Simulation summary

Compound; Space group; Case; Functional; Distance from Se to its nearest atom (at the core, charge +1) [Å]; Löwdin charge of Se (at the core, charge +1) [e]; Distance of its best site from the core's centre (charge +1) [Å]; Excess Voronoi volume of its best site in the clean core (charge +1) [%]
InP; F-43m; Se_P substitutional defect at a 30° Shockley partial with P core, Burgers vector 1/6⟨112⟩, line along ⟨110⟩, glide plane (111), core structure: glide set, with its core atoms paired along the line, one defect per 16.7 Å of line; r2SCAN meta-GGA; 2.73; -0.21; 3.7; 3.3